DFT results

amorphous InGaZnO$_{4}$ cooled from the melt at 270 K/ps, O atom (bonded to 1 In and 2 Ga; to 1 In, 2 Ga and 1 Zn without the defect; 3.03 Å from the defect) at an O vacancy (charge 0; the missing O was bonded to 2 In and 1 Ga; nearest metals Ga at 1.6 Å, In at 1.7 Å, In at 2.5 Å, In at 3.5 Å and In at 3.5 Å) | DFT-r2SCAN (remark: not checked against measurements; a learned potential made the glass; with the core hole its sign may differ) | initial-state O 1s core-level binding energy shift relative to the O average in the defect-free film: -0.04 eV | ΔE$_{B}$(O 1s, initial state) with respect to the same site in the defect-free cell: -0.18 eV